| Crystal | Case | Functional | Remark | Result |
|---|---|---|---|---|
| an extra Cl atom in amorphous Ti42C17N41 | in one cell, at the highest saddle of the easiest endless path, with nearby atoms Ti 2.21, Ti 2.30, Ti 2.33, C 2.36 Å away, without zero-point energy | PBEsol on rescaled r2SCAN geometries | not checked against measurements; an unconverged hop may be higher; for H in metallic glasses such barriers are mostly above the measured ones; a learned potential made the glass | overall activation barrier per atom for permeation from Cl$_2$ in the gas phase 2.40 eV |
| excess nitrogen atom in a-TaC | in one cell, at the highest saddle of the easiest endless path, with nearby atoms C 1.35, Ta 2.01, Ta 2.06 Å away, without zero-point energy | PBEsol on rescaled r2SCAN geometries | not checked against measurements; a cell of the glass isn't fully settled; the settled glass's own saddles weren't calculated, which makes the barrier unsure; an unconverged hop may be higher; for H in metallic glasses such barriers are mostly above the measured ones; a learned potential made the glass | overall activation barrier per atom for permeation from N$_2$ in the gas phase 1.54 eV; activation energy for diffusion 3.20 eV |